Calculations on trigonal TiSnSe4 (P3m1, #156) (under uniaxial strain of +2.25% in the [0001] direction, other dimensions fixed) with LDA yield a strain energy per atom of 0.581 meV per atom and a uniaxial stress (tension positive) of 0.650 GPa.